O vacancy near the interface of Hf0.5Zr0.5O2/SiO2 on the (001) surface of Si, within the amorphous Hf0.5Zr0.5O2 layer, at a distance of 1.7 Å from its first boundary with SiO2 (interface 2), site with 3 nearest-neighbor Hf by TASK (remark: one site in one model; a metastable level in HSE06; not converged with the cell's size; a lower structure may be missing; the same calculation in HSE06 missed its lab check) → transition level above valence band of Si (+2/+1) 0.38 eV
B on Si's site near the interface of SiO2 on Si(001), 0.6 Å into the Si from interface 1 by TASK (remark: one site in one model; one charge is only metastable; the same calculation in HSE06 missed its lab check) → transition level above valence band of Si (+1/0) -0.64 eV
interstitial H near the interface of HfSiO4 on Si(001), 0.2 Å into the amorphous HfSiO4 from interface 1, the upper (001) face of Si against HfSiO4, bonded to 1 Hf + 1 Si at charge +1, bonded to 1 Si at charge -1 by HISS (remark: one site in one model; a metastable level in HSE06; its rebonding leaves an atom further out short of a bond; the same calculation in HSE06 missed its lab check) → transition level above valence band of Si (0/-1) 0.67 eV
oxygen vacancy near the Al2O3/Si(001) interface, 5.3 Å into amorphous Al2O3 from interface 2, the lower (001) face of Si against Al2O3, site bonded to 3 Al by TASK (remark: one site in one model; includes a wider rearrangement of the stack; not converged with the cell's size; a lower structure may be missing; the same calculation in HSE06 missed its lab check) → transition level above valence band of Si (+2/0) 0.68 eV
a Si vacancy near the interface of Si4O5N2 on Si(001), 1.0 Å into the Si from interface 1, at a site bonded to 1 O + 3 Si by HSE06 (remark: one site in one model; one charge is only metastable; its rebonding leaves an atom further out short of a bond; this method missed its lab check) → transition level above valence band of Si (+2/+1) -0.19 eV, transition level below conduction band of Si (+2/+1) 1.31 eV, transition level above valence band of amorphous Si4O5N2 (+2/+1) 2.31 eV, transition level below conduction band of amorphous Si4O5N2 (+2/+1) 3.69 eV
H interstitial near the interfaces of ZrO2 on SiO2 on Si(001), 1.4 Å into amorphous SiO2 from interface 2, the first SiO2/ZrO2 interface, bonded to 1 O at charge +1 and to 3 Zr at charge -1 by HISS (remark: one site in one model; its depth differs with its charge; the same calculation in HSE06 missed its lab check) → transition level above valence band of Si (+1/-1) 1.16 eV
complex of hydrogen with silicon-site boron close to where HfO2 meets (001)-oriented Si, top interface HfO2/Si(001), no. 1, 3.1 Å on the Si side by TASK (remark: one site in one model; one charge is only metastable; the passivant doesn't stay bonded at the defect; the same calculation in HSE06 missed its lab check) → transition level above valence band of Si (-1/-2) 1.51 eV
H_i close to the Si(001)–Si2N2O boundary, amorphous Si2N2O layer, 0.1 Å away from interface 2, bonded to 1 nitrogen when the charge is +1 and to 1 silicon when it is -1 by HISS (remark: one site in one model; one charge is only metastable; its depth differs with its charge; the same calculation in HSE06 missed its lab check) → transition level above valence band of Si (+1/0) 1.73 eV